Calculated properties

## Sc2Se3 (scandium(III) selenide) in P-3m1, ultrathin sheet, 2 layers
rev-vdW-DF2 results
EA: 5.2 eV

## ordered Mg0.2Cd0.8Se (100) in I-4, 4.8 Å film
BEEF-vdW results
EA: 4.5 eV

## francium niobium fluoride FrNbF6 in R-3, (11-20) face, 4.1 Å film
HSE06 results
EA: 3.3 eV

## alpha-cristobalite beryllium fluoride (001), 5.0 Å film
WC results
EA: 1.4 eV

## KAuCl2 in P63/mmc, (11-20) surface, 9.9 Å film
HSE06 results
EA: 2.1 eV

## orthorhombic cesium permanganate (001), 7.9 Å film
HSE06 results
EA: 4.6 eV

## BaAu3Bi3 intermetallic in P63/m, (0001) face, 7.2 Å film
PBEsol results
EA: 3.7 eV

## BiSbSe3 in Pmn21, ultrathin sheet, 2 layers
HSEsol results
EA: 4.4 eV

## CdSiN2 in I-42d, (110) surface, 16.9 Å film
HISS+SOC results
EA: 3.2 eV

## AsB4P2Sb (010) in Cm, 6.7 Å film
HSE06 results
EA: 4.6 eV

## α-vanadium pentoxide (100), 8.8 Å film
LDA results
EA: 6.1 eV
experiment: V2O5 (Pmmn): electron affinity 6.46 eV

## RbO4I in I41/a, (001) surface, 9.7 Å film
HSEsol results
EA: 4.2 eV

## rubidium calcium zinc selenide Rb2CaZn2Se4 in C2/m, (010) face, 8.2 Å film
LDA results
EA: 3.2 eV

## Cs2KRhF6 in Fm-3m, (110) surface, 12.7 Å film
HSE06 results
EA: 1.7 eV

## GdIS, Cl on the S site in a sheet, 1 in 12
HSE06 results
EA: 3.7 eV

## ordered W0.2Mo0.8S2 in Cm, ultrathin sheet, 1 layer
BEEF-vdW results
EA: 4.5 eV

## indium aluminum antimonide InAl2Sb3 in C2, (100) face, 20.0 Å film
r2SCAN results
EA: 3.9 eV

## ordered SnS0.5Se1.5 in P-1, ultrathin sheet, 2 layers
SCAN+rVV10 results
EA: 5.4 eV

## ordered InP0.75As0.25 (11-20) in R3m, 10.5 Å film
BEEF-vdW results
EA: 4.4 eV

## BiI2O2Y in P4mm, ultrathin sheet, 3 layers
r²SCAN+rVV10 results
remark: doubtful
EA: 4.9 eV

## FeNb2O6 in C2/m, (001) surface, 11.9 Å film
HISS results
EA: 1.9 eV

## tin platinum sulfide Sn3Pt2S10 in C2/m, ultrathin sheet, 1 layer
HSE06+D3(BJ) results
EA: 4.4 eV

## Al2Te5 in C2/m, sheet, 1 layer
HSE06+D3 results
EA: 3.4 eV

## ordered Ga0.75Al0.25N (11-20) in R3m, 4.7 Å film
r2SCAN results
EA: 3.9 eV

## scandium aluminum nitride Sc6AlN7 in C2/m, (100) face, 9.8 Å film
r2SCAN results
EA: 2.5 eV

## TiSiO4 (titanium orthosilicate) in P-421m, (100) face, 4.4 Å film
r²SCAN+D3(BJ)-ATM results
EA: 4.7 eV

## GeI2La2 in R-3m, ultrathin sheet, 2 layers
rev-vdW-DF2 results
EA: 4.6 eV

## Zn5S4Te in I-4, (100) surface, 17.4 Å film
PBEsol results
EA: 4.1 eV

## indium tin antimonide InSn2Sb in I-42d, (110) face, 4.6 Å film
mBEEF results
EA: 4.4 eV

## ordered Hg0.2Zn0.8Se0.4Te0.6 (11-20) in R3m, 4.2 Å film
EV93 results
EA: 3.0 eV

## AuCoF6, sheet
HSE06 results
EA: 6.8 eV

## B-tantalum pentoxide (110), 9.1 Å film
MS2 results
EA: 3.5 eV
experiment: Ta2O5 (phase not stated): electron affinity 3.3 eV